Computed values

r2SCAN+rVV10//rev-vdW-DF2 predicts that solid Hf(C6H10NO)2(NEt2)2 (C6H10NO has SMILES CN=C(C)C=C(C)[O-]) (molecular crystal, space group C2/c, 2 formula units per primitive cell, hypothetical packing copied from the Zr analogue) (remark: the same calculation in rev-vdW-DF2 missed its lab check on differences between like compounds) has a ΔH_sub(298 K) of 137.5 kJ mol⁻¹.
PBE0-D4//rev-vdW-DF2 predicts that solid Zr(C13H14)(OMe)(Me) (C13H14 has SMILES CC(C)(c1ccc[cH-]1)c1ccc[cH-]1) (molecular crystal, space group P21/c, 4 formula units per primitive cell) (remark: the same calculation in rev-vdW-DF2 missed its lab check on differences between like compounds) has a ΔH_sub(298 K) of 87.9 kJ mol⁻¹.
PBE0-D4//rev-vdW-DF2 predicts that the sublimation Ga2(C3H7S)6(s) → Ga2(C3H7S)6(g) (C3H7S has SMILES CC(C)[S-]) (molecular crystal, space group P-1, 1 formula unit per primitive cell, hypothetical packing copied from the Al analogue, an ordered model of a disordered crystal) (remark: the same calculation in rev-vdW-DF2 missed its lab check on differences between like compounds) has a ΔH_sub(298 K) of 138.0 kJ mol⁻¹.
rev-vdW-DF2 predicts that the sublimation Mg2(thd)2(dmamp)2(s) → Mg2(thd)2(dmamp)2(g) (P-1 molecular crystal with 1 formula unit in the primitive unit cell) (remark: this method missed its lab check on differences between like compounds; this functional's sublimation energies depend on the pseudopotentials) has a ΔH_sub(298 K) of 170.2 kJ mol⁻¹.